Q: What does LAK give for interstitial H in a stack of monoclinic ZrO2(010) between TiN(001) electrodes (3.6 Å inside the electrode from interface 2, 9.2×10¹³ per cm²) (remark: one site in one model)?
A: The q_B(H), the net Bader charge is 0.20 e.

Task: estimate the DFT (r2SCAN) result for H in an interstitial position in ordered Ga0.125Al0.875N (Cm) (chemically ordered alloy).
Answer: Bader charge of the H atom in charge state +1 0.24 e and Bader charge of the H atom in charge state -1 -0.88 e